First-principles data

## ordered Ta₀.₅Nb₀.₅C (P-6m2)
GGA-PBEsol results
formation energy from the elements: -0.4 eV atom⁻¹

## B₃P₂Sb (P3m1), under biaxial strain of +1.5% in the (0001) plane, other dimensions fixed
PET-OMat-S (machine-learned potential) results
strain energy: 6.325 meV atom⁻¹
mean biaxial stress (tension positive): 4.725 GPa

## ordered Sc₀.₆₂₅In₀.₃₇₅N (Immm)
GGA-PBEsol results
shear sound speed (polycrystalline): 4.604 km/s
θD from the mean sound velocity: 669.1 K

## ordered MgS₀.₅Te₀.₅ (R3m), +4.5% [1-100]/[0001] shear strain
GGA-PBEsol results
lowest zone-center optical phonon frequency (negative if imaginary): 24.05 cm^-1
mean electronic dielectric constant ε∞: 5.086
orientationally averaged refractive index in the long-wavelength limit: 2.255

## AuInSb (R-3m)
v2-sregTM results
DOS near EF (about ±0.2 eV): 0.392 states/eV per atom

## MgAg2Cu (I4/mmm), +2.4% biaxial strain in the (110) plane
EAM (force field) results
strain energy: 9.013 meV atom⁻¹
mean biaxial stress (tension positive): 3.407 GPa

## Tl₂Ga₂AlSb₅ (R3m)
PET-OMAD-S (machine-learned potential) results
average volume per atom: 32 Å^3/atom

## Cd₂HgSTe₂ (I-4m2)
rSCAN results
formation energy from the elements: -0.5 eV atom⁻¹